First-principles data

At the rev-vdW-DF2 level, LaPtGe2Si (space group I4mm) shows a lowest optical phonon frequency at Γ (imaginary shown as negative) of 83.32 1/cm. According to MACE-MPA-0 (machine-learned potential), ordered HgSe0.125Te0.875 (space group R3m) has a lowest optical phonon frequency at Γ (imaginary shown as negative) of 12.89 1/cm. According to PET-OMat-S (machine-learned potential), Cd3Y2Si2 (space group C2/m) has a lowest optical phonon frequency at Γ (imaginary shown as negative) of 65.60 1/cm. According to HSE06+D3, CO2 (space group R-3c) (at p = 1 GPa) has a lowest optical phonon frequency at Γ (imaginary shown as negative) of 35.85 1/cm. At the SG4 level, In4Ga2Sb3As3 (space group P-4m2) shows a lowest optical phonon frequency at Γ (imaginary shown as negative) of 28.26 1/cm. At the r²SCAN level, SrLiSb (space group P63/mmc) shows a lowest optical phonon frequency at Γ (imaginary shown as negative) of 80.72 1/cm. According to MACE-MPA-0 (machine-learned potential), PtPd4Co2Mn (space group Fmm2) has a lowest optical phonon frequency at Γ (imaginary shown as negative) of -41.16 1/cm. At the SevenNet-l3i5 (machine-learned potential) level, an isolated sheet of TiSSe (in-plane uniaxial ε = +2%, ⊥ shortest lattice translation) shows a lowest optical phonon frequency at Γ (imaginary shown as negative) of 105.8 1/cm. According to SevenNet-l3i5 (machine-learned potential), Ga2YSb (space group P4/mmm) has a lowest optical phonon frequency at Γ (imaginary shown as negative) of 46.20 1/cm. At the rVV10 level, C6H3F5O3Se (space group P-1) shows a lowest optical phonon frequency at Γ (imaginary shown as negative) of 16.97 1/cm. According to MACE-MPA-0 (machine-learned potential), Zn4Ag5Ta (space group P4/mmm) has a lowest optical phonon frequency at Γ (imaginary shown as negative) of 31.82 1/cm. At the PET-MAD-S 1.6 (machine-learned potential) level, SnPbS3 (space group Cmcm) shows a lowest optical phonon frequency at Γ (imaginary shown as negative) of 35.93 1/cm. According to MACE-MPA-0 (machine-learned potential), AuTlThSe3 (space group Cmcm) has a lowest optical phonon frequency at Γ (imaginary shown as negative) of 18.65 1/cm. At the SevenNet-0 (machine-learned potential) level, VTaSc2O8 (space group Amm2) shows a lowest optical phonon frequency at Γ (imaginary shown as negative) of 101.5 1/cm. According to MACE-MPA-0 (machine-learned potential), AuMgP (space group P63/mmc) has a lowest optical phonon frequency at Γ (imaginary shown as negative) of -60.41 1/cm. At the SevenNet-0 (machine-learned potential) level, GaLiSe2 (space group P-4m2) shows a lowest optical phonon frequency at Γ (imaginary shown as negative) of 71.46 1/cm. At the PET-OMat-S (machine-learned potential) level, Ga3Al5N7Sb (space group P3m1) shows a lowest optical phonon frequency at Γ (imaginary shown as negative) of 28.38 1/cm. According to SevenNet-l3i5 (machine-learned potential), GaTi3C (space group Pm-3m) has a lowest optical phonon frequency at Γ (imaginary shown as negative) of 132.8 1/cm. According to HSE06, La4TaAs2Te (space group P2/m) (remark: doubtful: the run may have ended in a false, metastable or unconverged electronic or spin state) has a lowest optical phonon frequency at Γ (imaginary shown as negative) of -64.80 1/cm. At the SevenNet-l3i5 (machine-learned potential) level, Mn6N (space group P-31m) shows a lowest optical phonon frequency at Γ (imaginary shown as negative) of 78.96 1/cm. According to r²SCAN, Sn3Si2GeN8 (space group Cm) (at p = 2.5 GPa) has a lowest optical phonon frequency at Γ (imaginary shown as negative) of 105.8 1/cm, a mean electronic dielectric constant ε∞ of 6.265 and a long-wavelength index of refraction (isotropic average) of 2.503. According to SevenNet-0 (machine-learned potential), Fe2RuPb3O9 (space group P4/mmm) has a lowest optical phonon frequency at Γ (imaginary shown as negative) of -90.52 1/cm. According to MACE-MPA-0 (machine-learned potential), Cu4PtU (space group F-43m) has a lowest optical phonon frequency at Γ (imaginary shown as negative) of 85.36 1/cm. According to PET-OMat-S (machine-learned potential), Sc2In2Al3As7 (space group Cm) has a lowest optical phonon frequency at Γ (imaginary shown as negative) of 29.28 1/cm. According to PET-OMat-S (machine-learned potential), Ru2Mo2W (space group I4mm) has a lowest optical phonon frequency at Γ (imaginary shown as negative) of 85.56 1/cm. According to MACE-MPA-0 (machine-learned potential), Cr4GeC2As (space group P-6m2) has a lowest optical phonon frequency at Γ (imaginary shown as negative) of 56.25 1/cm. According to PET-OMat-S (machine-learned potential), Al2In6P3As5 (space group R3m) has a lowest optical phonon frequency at Γ (imaginary shown as negative) of 24.99 1/cm. At the PBEsol level, NbLiSe3 (space group R-3) shows a lowest optical phonon frequency at Γ (imaginary shown as negative) of 54.58 1/cm. According to LDA, Zn4RbAs3 (space group P4/mmm) (remark: doubtful: differences from other cells or methods may come from unequal k-meshes, smearings or other settings) has a lowest optical phonon frequency at Γ (imaginary shown as negative) of -25.40 1/cm. According to MACE-MPA-0 (machine-learned potential), Zr5Ge (space group P-62m) has a lowest optical phonon frequency at Γ (imaginary shown as negative) of 67.27 1/cm. At the PET-OMat-S (machine-learned potential) level, Al3Rh4Ir2Ge3 (space group Pmmm) shows a lowest optical phonon frequency at Γ (imaginary shown as negative) of 37.19 1/cm. At the PET-OMAD-S (machine-learned potential) level, CdZr4C3 (space group P63/mmc) shows a lowest optical phonon frequency at Γ (imaginary shown as negative) of 26.66 1/cm.